DFT results

a-InGaZnO₄ obtained at a quenching rate of 270 K ps⁻¹, O atom (bonded to 1 In and 2 Zn at 1.91 to 2.07 Å), defect-free quenched configuration #4
functional: LAK on r2SCAN geometries
remark: such values missed their lab check; a learned potential made the glass
nuclear quadrupole coupling constant C_Q of ¹⁷O: 4.29 MHz